DFT results

We ran DD-PBE0 on r2SCAN geometries on a single interstitial La atom in a-GeO2 (total cell charge 0, mean over cells of the lowest-energy site) (remark: not checked against measurements; a learned potential made the glass; charge or spin leaves the guest in some cells) and found that its solution energy referenced to the isolated La atom is -8.08 eV.

When an extra Rh atom in organosilicate glass (SiCOH) with one methyl group to three Si (charge 0, mean over cells' lowest sites) is calculated with r2SCAN+rVV10 on r2SCAN geometries (remark: not checked against measurements; the glass is a bond-switching model), the solution energy with respect to elemental bulk Rh is 3.25 eV and the solution energy referenced to the isolated Rh atom is -2.54 eV.

We ran r2SCAN+rVV10 on the etch step (*Ge)(*GeH)2Ge• + NF3(g) → (*Ge)(*GeH)2GeF + NF2(g) (the dangling bond taking F from NF3) on Ge(110), with one H on each top Ge atom (1.36 nm² cell) (remark: its k-points omit Γ, so the gap may be too wide) and found that its E_LUMO of the reacted slab (E_vac = 0, any gas product removed) is -3.05 eV.

When wz-GaN with V_N at the 180° DW on (11-20) (armchair polarity inversion boundary, +1 charge state, one defect for every 114 Å² of boundary) is calculated with HSE06 on r2SCAN+rVV10 geometries (remark: not checked against measurements; uncorrected for its images' field, which can attract the wall), the defect–domain-wall binding energy (positive = attractive) is 0.280 eV and the defect energy offset between the two domains, magnitude is 0.000 eV.

When Au on Si's site next to Se on Si's site in diamond cubic Si [Fd-3m] (in its lowest form at each charge) is calculated with r²SCAN, the relaxation volume for q = -1, E_F at the VBM is 8.1 Å³, the relaxation volume in charge state -1 with the Fermi level at the conduction band minimum is 10.9 Å³, the dE_f/dε_∥ ((001) biaxial strain, tension positive, charge state -1, E_F = E_VBM) is -62 meV/%, the lowest slope of formation energy vs. tensile strain among defect orientations, uniaxial stress along [110], charge -1, Fermi level at the valence band maximum is -33 meV/% and the strain coefficient of the formation energy (tension positive) for uniaxial loading along [110] with free lateral relaxation, most positive over orientations, charge -1, Fermi level at E_V is -25 meV/%.

When an H atom (neighbours Ga at 1.59 Å (which has 4 O), Ga at 1.74 Å (3 O); nearest O at 2.39 and 2.49 Å) at an O vacancy holding one H (charge 0; as H on metal; the missing O was bonded to 1 In and 2 Ga; nearest metals Ga at 1.7 Å, Ga at 1.7 Å, Zn at 2.9 Å, In at 3.4 Å and Zn at 3.5 Å) in non-crystalline InGaZnO4 formed by cooling at 270 kelvin per picosecond is calculated with HSE06 on r2SCAN geometries (remark: not checked against measurements; a learned potential made the glass; this form is never the stable one in HSE06), the ¹H isotropic hyperfine coupling constant is 2.8 MHz, the ¹H HFCC (smallest-magnitude principal component) is 1.8 MHz, the intermediate-magnitude principal value of the ¹H hyperfine tensor is 2.1 MHz and the principal ¹H hyperfine coupling constant of greatest magnitude is 4.4 MHz.

We ran HSE06 on Cl_ad on free-standing ML GaTe (remark: such values missed their lab check) and found that its E(0/+) - E_VBM is 0.63 eV, its E_CBM - E(0/+) is 1.54 eV, its vacuum-referenced (+1/0) charge transition level is -5.10 eV, its E(-/0) - E_VBM is 1.16 eV, its E_CBM - E(-/0) is 1.01 eV and its vacuum-referenced (0/-1) charge transition level is -4.57 eV.

When the band of the Si-O stretch of OH bonded to Si (the lower in wavenumber of 2 such; 5 modes per cell) on α-quartz SiO2(10-10) with a vicinal silanol density of 7.6 nm⁻² (in-plane cell area of 1.3 nm²) is calculated with PBEsol, the mean bond distance of the stretching bonds is 1.645 angstrom.